Within rev-vdW-DF2, CH$_{3}$OH* to CH$_{3}$* + OH* conversion on a cymene-precovered Ru(10$\bar{1}$5) surface (0.6 cymene per nm²) (1.69 nm² cell, cymene: p-cymene) (remark: the search may have missed a lower arrangement of the layer) is found to have a transition-state C–O bond length for the bond being broken of 1.87 Å, a ν$_{imag}$ of the transition state (magnitude, slab frozen) of 622 cm-1, a Q$_{ads}$^TS (Bader, net) of -0.22 e and a ZPE correction to E$_{a}$,fwd of -0.15 eV.
Within rev-vdW-DF2, bond scission in HCOOH* to give HCO* and OH* on Mo(110) with a pre-existing N(CH$_{3}$)$_{2}$ adlayer of density 4.5 nm⁻² (surface cell area 1.12 nm²) (remark: the layer rearranges into a higher form than its reference, and a lower one may exist) is found to have a transition-state C–O bond length for the bond being broken of 1.64 Å, a ν$_{imag}$ of the transition state (magnitude, slab frozen) of 224 cm-1, a Q$_{ads}$^TS (Bader, net) of -1.17 e and a ZPE correction to E$_{a}$,fwd of -0.05 eV.